Calculated properties

Compound, System, Functional, Remark, "C 1s binding energy (referenced to the vacuum level of the adsorbate-free surface, calibrated to one measured line) [eV]"
"hydroxylated α-cristobalite SiO2(101) (single silanols, 4.9 OH/nm²)", "C atom (in C3H10HfNO2; bonded to 3 H and N) of the adsorbed product of the step O-Hf(NEtMe)2(OH)* + H2O → O-Hf(NEtMe)(OH)2* + HNEtMe (earlier: Hf(NEtMe)4 binds at O-H and loses NEtMe as HNEtMe, then H2O replaces the grafted group's NEtMe with OH, releasing HNEtMe), adsorption density 0.61 nm⁻²", r²SCAN ΔSCF on r²SCAN+rVV10 geometries, "its lab check passed, but had no case like this; the product may have lower forms", 291.25